DFT results

Task: estimate the r²SCAN result for Os$_{2}$Te$_{3}$Se (space group #148).
Answer: formation enthalpy -0.10 eV/atom

Task: estimate the HSE result for LiVO$_{2}$ (space group #88).
Answer: maximum local moment m$_{max}$ 1.49 μB, net magnetization 0.00 T and energetic preference for ferromagnetism over the lowest-lying alternative ordering -44 meV per magnetic atom

Task: estimate the G₀W₀@r2SCAN (with r2SCAN's spin-orbit coupling added) result for Lu3SeSF5 (space group R3m).
Answer: theoretical direct bandgap E$_{g}$,dir (G0W0 with SOC) 4.06 eV

Task: estimate the r²SCAN result for HfAs$_{2}$O$_{6}$F$_{2}$ (space group #147).
Answer: total magnetic moment per atom 0.00 μB per atom

Q: What does r²SCAN give for YMnAl (space group #129)?
A: The mean atomic volume is 21.8 Å³/atom.

Q: What does r²SCAN give for Pt$_{3}$Pb$_{4}$Bi (space group #194)?
A: The total magnetic moment per atom is 0.00 μB per atom.

Task: estimate the GGA-PBE result for NaB$_{2}$F$_{7}$ (space group #5).
Answer: mean atomic volume 14.5 Å³/atom

Task: estimate the GGA-PBE result for Tl$_{3}$CrCl$_{5}$ (space group #140).
Answer: mean atomic volume 30.8 Å³/atom

Q: What does GGA-PBEsol give for Fe4AlSi3 (space group R3) (remark: the magnetic order is undecided)?
A: The total magnetic moment per atom is 0.09 μB per atom.

Task: estimate the r²SCAN result for CaBe$_{2}$N$_{2}$ (space group #140).
Answer: theoretical energy band gap 2.91 eV

Q: What does r²SCAN give for Ba$_{2}$LuUO$_{6}$ (space group #225)?
A: The total magnetic moment per atom is 0.00 μB per atom.

Task: estimate the r2SCANh result for BaSrScOsO$_{6}$ (space group #216).
Answer: mean atomic volume 13.1 Å³/atom

Q: What does r2SCAN+rVV10 give for KCr$_{3}$As$_{3}$ (space group #11) (spin-unpolarized)?
A: The formation enthalpy is -0.16 eV/atom.

Q: What does HSE give for AuInI$_{4}$ (space group #82)?
A: The theoretical direct band gap is 2.63 eV, the calculated density is 5.05 g cm⁻³ and the formation energy with respect to competing phases is 12 meV per atom.

Q: What does G₀W₀@HSE06 give for CoFeAlO$_{4}$ (space group #74) (start: HSE06)?
A: The QP energy gap E$_{g}$ from HSE06-based G0W0 is 3.29 eV, the spin-conserving E$_{g}$^dir (G0W0/HSE06) is 4.19 eV, the spin splitting of the conduction band edge (HSE06+G0W0) is 1.82 eV and the exchange splitting of the valence band maximum from G0W0 on top of HSE06 is 0.90 eV.

Task: estimate the r²SCAN result for Cr$_{3}$ReB$_{2}$ (space group #43).
Answer: maximum local moment m$_{max}$ 1.15 μB, net magnetization 0.00 T, magnitude of the spin polarization at the Fermi level 0.0 % and energetic preference for ferromagnetism over the lowest-lying alternative ordering -12 meV per magnetic atom

Task: estimate the r2SCAN+rVV10 result for cubic perovskite AgNiF$_{3}$.
Answer: mean atomic volume 12.0 Å³/atom

Task: estimate the r²SCAN result for Lu$_{7}$Ir$_{2}$Te$_{2}$ (space group #44).
Answer: total magnetic moment per atom 0.00 μB per atom

Task: estimate the r2SCAN+rVV10 result for orthorhombic caesium lead bromide.
Answer: theoretical direct band gap 2.34 eV

Task: estimate the r2SCAN+rVV10 result for BiUTe (space group #129).
Answer: mean atomic volume 30.6 Å³/atom

Q: What does r²SCAN give for BaFeGe$_{2}$O$_{6}$ (space group #139)?
A: The calculated density is 4.69 g cm⁻³, the formation energy with respect to competing phases is 78 meV per atom and the atomization energy per atom is 5.17 eV/atom.

Task: estimate the r²SCAN result for LiMgAlF6 (space group P42nm).
Answer: total magnetic moment per atom 0.00 μB per atom

Q: What does HSE give for LiScZrO$_{4}$ (space group #4)?
A: The theoretical direct band gap is 5.96 eV.

Task: estimate the HSE result for CaCrSiO5 (space group C2/c).
Answer: theoretical direct band gap 2.06 eV

Task: estimate the r2SCAN+U+rVV10 result for Na$_{2}$TiCl$_{4}$ (space group #55).
Answer: current spin polarization along the optimal direction 0.0 %, maximum altermagnetic spin splitting 0.00 eV, average AM spin splitting 0.000 eV and altermagnetic (AM) stabilisation energy ΔE = min(E$_{non}$-AM) − min(E$_{AM}$) -9.6 meV per magnetic atom

Task: estimate the HSE result for BaGa2Se4 (space group I422).
Answer: theoretical direct band gap 2.99 eV

Task: estimate the HSE result for Cu4SiAs2P6 (space group P-1).
Answer: formation enthalpy -0.15 eV/atom

Task: estimate the r²SCAN result for Gd$_{2}$PtAl$_{6}$Si$_{4}$ (space group #166).
Answer: theoretical energy band gap 0.00 eV

Task: estimate the r²SCAN result for SrGdNiO$_{4}$ (space group #107).
Answer: mass loss as O$_{2}$ in the first decomposition step 1.5 %

Q: What does LDA against the same mixture give for Pd2AgGa (space group P4/mmm) (compare: mixture)?
A: The E(compound) − E(competing-phase mixture) in DFT-LDA is 40 meV per atom.

Q: What does r2SCAN+rVV10 give for RbMo₂Br₄Cl₃ (space group #5)?
A: The total magnetic moment per atom is 0.00 μB per atom.

Q: What does r2SCAN with spin-orbit coupling give for NaBiW$_{2}$O$_{8}$ (sodium bismuth double tungstate) (space group #82)?
A: The VB-edge spin splitting Δ$_{v}$ from r2SCAN is 53 meV, the r²SCAN spin-splitting energy ΔE at the CBM is 249 meV and the ΔE$_{valley}$ (VBM, r2SCAN) is 53 meV.